Calculated properties

Crystal & Symmetry & Theory & Result \\
\hline
orthorhombic GaB$_{2}$N$_{2}$P & Amm2 & r2SCAN+rVV10 & lattice constant a 6.802 Å; lattice constant b 2.934 Å; lattice constant c 15.69 Å; density 3.188 g/cm³; mean distance to the nearest neighbour 1.577 Å \\
cubic Mo$_{6}$AlSi & Pm$\bar{3}$ & GGA-PBE & lattice constant a 4.939 Å; density 8.693 g/cm³; mean distance to the nearest neighbour 2.528 Å \\